rev-vdW-DF2 run on dissociation of adsorbed cyclo[CH2CH2CH2CHCH] into cyclo[CH2CH2CHCHCH]* and H* on Cu(111) finished: C-H separation at the saddle point for the dissociating bond = 1.69 Å, TS imaginary mode frequency with a frozen slab (absolute value) = 938 1/cm, net Bader charge on the adsorbate in the activated complex = -0.21 e, change in forward activation energy on including zero-point energy = -0.20 eV
rev-vdW-DF2 run on solid Au(PF3)Cl, molecular crystal, space group Pnma, 4 formula units per primitive cell (remark: this method missed its lab check on differences between like compounds; melting and decomposition are ignored; this functional's sublimation energies depend on the pseudopotentials) finished: log10 vapour pressure (Pa) at 0 °C = 0.1, log10 vapour pressure (Pa) at 25 °C = 1.3, log10 vapour pressure (Pa) at 50 °C = 2.3, log10 vapour pressure (Pa) at 100 °C = 3.9, T_subl at p_sat = 1 Torr = 318 K
rev-vdW-DF2 run on α-cristobalite SiO2(101) surface with 4.9 single silanol groups per nm², band of the Si-O stretch of O bonded to Hf and Si (mixed with the Hf-O stretch of O bonded to Hf and Si; one mode per cell) at the reacting site before the step O-HfCl3* + NH3 → O-HfCl2(NH2)* + HCl (earlier: HfCl4 binds at O-H and loses Cl as HCl), 1.6 nm² surface cell (remark: not checked against measurements) finished: infrared band strength per cell for out-of-plane polarisation = 340 km/mol
r2SCAN + Boltzmann transport with a constant mean free path run on YNi2Si2 (I4/mmm, No. 139), r²SCAN geometry (remark: this method missed its lab check; the mean Hall coefficient's sign depends on the scattering that is assumed; the bands' parts of the mean Hall coefficient nearly cancel, so unequal scattering could change even its sign) finished: ordinary low-field Hall coefficient R_H for B ∥ a at 295 K (negative for electrons) = 0.480 ×10⁻¹⁰ m³/C, low-field ordinary Hall coefficient R_H at 295 K for B ∥ c = -1.20 ×10⁻¹⁰ m³/C, directional mean of the ordinary Hall coefficient for ω_cτ ≪ 1 at 295 K (R_H < 0 for electrons) = -0.079 ×10⁻¹⁰ m³/C